First-principles data

GeMgN4SiSn (Cm, monoclinic) (under biaxial strain of -1% in the (001) plane) was studied in PET-OMAD-S (machine-learned potential), where its ΔE vs. the undeformed cell equals 1.952 meV per atom and its mean in-plane normal stress in the tension-positive convention equals -2.538 GPa.
S3Se5W4 (P3m1, trigonal) (under biaxial strain of -1% in the (0001) plane) was studied in LDA, where its theoretical VBM–CBM gap equals 0.83 eV.
Within optB86b-vdW, CuO (P42/mmc, tetragonal) (under biaxial strain of -4.5% in the (001) plane) is found to have a N(E) within ~0.2 eV of E_F of 0.595 states/eV per atom and an average Fermi velocity of 2.775 10⁵ m/s.
AsCd2Cl (P3m1, trigonal) (+2.4% biaxial (0001) strain at constant perpendicular cell length) was studied in PBE, where its mean in-plane normal stress in the tension-positive convention equals 1.859 GPa.
Al2GaO6Sc (R3, rhombohedral) was studied in PBE (remark: doubtful: it includes the strain energy of another functional's geometry), where its formation energy from the elements equals -2.83 eV atom⁻¹.
SrTiO3 (P4mm) was studied in PBEsol (remark: doubtful), where its average nearest-neighbor distance equals 2.079 Å and its lattice constant c equals 3.905 Å.
CuAu-ordered AlAs2Ga (P-4m2, tetragonal) was studied in PBEsol, where its theoretical direct band gap equals 1.175 eV.
An ultrathin sheet of SSeSn2 (uniaxial strain of +1.6% in the sheet plane, transverse to the shortest primitive vector) was studied in PBEsol, where its ionization energy equals 4.53 eV.
Within PET-MAD-S 1.6+D3(BJ) (machine-learned potential), SSeSn (P2/m, monoclinic) is found to have an atomic volume of 24.5 Å³ per atom.
Ga4TeSe2S (P3m1) was studied in SevenNet-l3i5+D3(BJ) (machine-learned potential), where its B_0 equals 24 GPa.
Tl2Sn2H5Br (P4/mmm) (at 1 GPa) was studied in r2SCAN+rVV10 (remark: doubtful), where its N(E) within ~0.2 eV of E_F equals 0.085 states/eV per atom.
Within LAK, Ge2Si (Imm2, orthorhombic) (under 4 GPa pressure) is found to have a theoretical VBM–CBM gap of 1.00 eV.
Within GW (G₀W₀@PBE), AsGa3P2 (P3m1, trigonal) (under biaxial strain of -0.8% in the (0001) plane) is found to have a theoretical VBM–CBM gap of 1.76 eV.
Within PBEsol, N2VW (R-3m, rhombohedral) (remark: doubtful) is found to have an atomic volume of 9.3 Å³ per atom.
HfO4Sn (R-3m, rhombohedral) was studied in vdW-DF, where its theoretical direct band gap equals 2.889 eV.
Within PET-MAD-S 1.6 (machine-learned potential), C6Hf3NbTa2 (C2/m, monoclinic) is found to have an atomic volume of 11.7 Å³ per atom.